DFT results

When the gas-phase ion-pair formation e⁻ + GeCl3(OSiH3) → GeCl2(OSiH3)⁺ + Cl⁻ + e⁻ is calculated with B2GP-PLYP-D3(BJ)//ωB97X-D3(BJ) (remark: not checked against measurements), the 0 K thermochemical limit for the reaction is 8.40 eV.

When a C atom (in C2H6Al; bonded to 3 H and Al; C-Al 1.99 Å) of the adsorbed product of the step O-SiMe3* + Al2Me6 → O-Al2Me5* + SiMe4 (earlier: SiMe3(NMe2) binds at O-H and loses NMe2 as HNMe2) on (0001)-oriented α-Al<sub>2</sub>O<sub>3</sub> with its surface hydroxylated to 15.3 bridging OH per nm² (coverage 0.73 per nm²) is calculated with r2SCAN+rVV10 (remark: the product may have lower forms), the length of the C–H bond is 1.10 Å and the height along the surface normal, measured from the adsorbate-free slab's topmost heavy atom is 2.7 Å.

When polar orthorhombic (Pca21) ZrO<sub>2</sub> with Ti on 6.25% of the cation sites ((001) film at -3% biaxial strain, one quasi-random Zr30Ti2O64 cell) is calculated with HSE06 on r2SCAN+rVV10 geometries (remark: not checked against measurements), the calculated E<sub>gap</sub> (counting any defect levels) is 4.74 eV.

We ran PBEsol ΔSCF on r2SCAN+rVV10 geometries on a C atom (in C10H8Co; bonded to H, 2 C and Co; one of 8 alike) of reacted CoCp2 (split into C10H8Co (on Ru) and 2 × H (on Ru)) on bare RuAl(110) (coverage 1.00 per nm²) (remark: not checked against measurements; other products may be lower) and found that its work-function-corrected C 1s binding energy shift vs. C with 4 bonded H neighbours in CH<sub>4</sub> vapour (Φ of the adsorbate-free surface added) is -1.42 eV.

When vacancy-compensated Pbcn-HfO<sub>2</sub> containing 3.12 at.% La and 3.12 at.% Sc on a cation basis with 1.56% of its O sites empty (stress-free, one quasi-random Hf30LaScO63 cell) is calculated with r2SCAN+rVV10, the average Bader charge per La atom is 2.14 e, the average Bader charge per Hf atom is 2.73 e, the average Bader charge per Sc atom is 2.15 e and the average Bader charge per O atom is -1.37 e.

When the first transition state in the aqueous cleavage of the Ge-Sn bond of Ge(OH)3-SnH3 (a cluster model of GeSn) by OH⁻ (3 further explicit waters, etchant at 1 mol/L, associative path; at this point: Ge-O forms) is calculated with ωB97M-V/SMD//B3LYP-D4, the Wiberg bond order between the central Ge and the leaving Sn is 0.87, the partial charge on the central Ge from IAO population analysis is 1.24 e, the intrinsic atomic orbital (IAO) charge of the departing tin is 0.54 e and the Wiberg bond order of the Ge–O bond being formed is 0.19.

We ran LC-ωPBE on a threefold-coordinated Si atom with one dangling bond and three O neighbours, near the interface between SiO<sub>2</sub> and Si(110) (4.3 Å into the amorphous SiO2 from interface 2, total charge 0, reaction: Si• + H2 → Si-H + H) (remark: one path at one site in one model; the reactants have a lower arrangement; the same calculation in HSE06 missed its lab check) and found that its forward barrier height is 0.27 eV.

When the etch step (*Ge)SiCl3 → *GeCl + SiCl2(g) (SiCl2 leaving; once the site has reacted with 2 HCl) on chlorine-passivated Si<sub>0.5</sub>Ge<sub>0.5</sub>(100)-2×1 surface with a single Cl bonded to every dimer atom (at the Si that starts bonded to Cl at 2.03, Cl at 2.03, Cl at 2.04 and Ge at 2.43 Å, whose 2.03 Å bond breaks, whose 2.43 Å bond breaks, 1.22 nm² cell) is calculated with transition-state theory on r2SCAN+rVV10 (remark: this method missed its lab check on barriers; includes the strain of a crowded layer; one random arrangement of the alloy), the barrier-crossing rate constant at 25 °C, expressed as log10(k/s⁻¹) is -19.2, the barrier-crossing rate constant at 250 °C, expressed as log10(k/s⁻¹) is -5.1 and the barrier-crossing rate constant at 600 °C, expressed as log10(k/s⁻¹) is 2.5.